When the gas-phase reaction Pt(EtCp)Me3 → PtMe3 + EtCp is calculated with a collision-limit estimate on CCSD(T)//PBE0-D3(BJ) (remark: not checked against measurements), the log10 of an upper bound on the high-pressure rate constant in s⁻¹ (200 °C) is -14.3, the log10 of an upper bound on the high-pressure rate constant in s⁻¹ (300 °C) is -8.1 and the log10 of an upper bound on the high-pressure rate constant in s⁻¹ (400 °C) is -3.7. We ran a collision-limit estimate on CCSD(T)//PBE0-D3(BJ) on the gas-phase reaction NbCl4(NEt2) → NbCl4 + NEt2 (remark: not checked against measurements) and found that its log10 of an upper bound on the high-pressure rate constant in s⁻¹ (200 °C) is -8.6, its log10 of an upper bound on the high-pressure rate constant in s⁻¹ (300 °C) is -3.7 and its log10 of an upper bound on the high-pressure rate constant in s⁻¹ (400 °C) is -0.2. We ran a collision-limit estimate on ωB97M(2)//PBE0-D3(BJ) on the gas-phase reaction MoOI4 → MoOI3 + I (remark: not checked against measurements) and found that its log10 of an upper bound on the high-pressure rate constant in s⁻¹ (200 °C) is 9.8, its log10 of an upper bound on the high-pressure rate constant in s⁻¹ (300 °C) is 11.1 and its log10 of an upper bound on the high-pressure rate constant in s⁻¹ (400 °C) is 12.0. When the gas-phase reaction TeFCl → TeCl + F is calculated with a collision-limit estimate on CCSD(T)//PBE0-D3(BJ) (remark: not checked against measurements; spin-orbit coupling is treated only roughly), the log10 of an upper bound on the high-pressure rate constant in s⁻¹ (200 °C) is -21.2, the log10 of an upper bound on the high-pressure rate constant in s⁻¹ (300 °C) is -14.8 and the log10 of an upper bound on the high-pressure rate constant in s⁻¹ (400 °C) is -10.2. When the gas-phase reaction BBr3(NH3) → BBr3 + NH3 is calculated with a collision-limit estimate on ωB97M-V//PBE0-D3(BJ) (remark: not checked against measurements), the log10 of an upper bound on the high-pressure rate constant in s⁻¹ (200 °C) is 5.5, the log10 of an upper bound on the high-pressure rate constant in s⁻¹ (300 °C) is 7.7 and the log10 of an upper bound on the high-pressure rate constant in s⁻¹ (400 °C) is 9.1. When the gas-phase reaction Rh(acac)(cod) → Rh(acac) + cod (acac: acetylacetonato, cod: 1,5-cyclooctadiene) is calculated with a collision-limit estimate on CCSD(T)//PBE0-D3(BJ) (remark: not checked against measurements; a ground state's spin is unsure), the log10 of an upper bound on the high-pressure rate constant in s⁻¹ (200 °C) is -23.0, the log10 of an upper bound on the high-pressure rate constant in s⁻¹ (300 °C) is -15.4 and the log10 of an upper bound on the high-pressure rate constant in s⁻¹ (400 °C) is -10.0. When the gas-phase reaction SiCpH3 → SiH3 + Cp is calculated with a collision-limit estimate on CCSD(T)//PBE0-D3(BJ) (remark: not checked against measurements), the log10 of an upper bound on the high-pressure rate constant in s⁻¹ (200 °C) is -13.8, the log10 of an upper bound on the high-pressure rate constant in s⁻¹ (300 °C) is -8.1 and the log10 of an upper bound on the high-pressure rate constant in s⁻¹ (400 °C) is -4.1. When the gas-phase reaction Ga(dmp) → Ga + dmp (dmp: 3-dimethylaminopropyl) is calculated with a collision-limit estimate on r2SCAN-D4//PBE0-D3(BJ) (remark: not checked against measurements), the log10 of an upper bound on the high-pressure rate constant in s⁻¹ (200 °C) is -12.9, the log10 of an upper bound on the high-pressure rate constant in s⁻¹ (300 °C) is -7.6 and the log10 of an upper bound on the high-pressure rate constant in s⁻¹ (400 °C) is -3.8.